Calculated properties

[PBEsol] Na/Ti(0001) (single adatom) (remark: the program warned about an electronic state): closest Ti separation at the diffusion saddle point (lowest-barrier hop) = 3.15 Å, h_TS of the easiest hop (zero at the clean surface's outermost atom) = 2.75 Å, abs(μ_spin) on the adatom (Hirshfeld, easiest-hop saddle) = 0.01 Bohr magnetons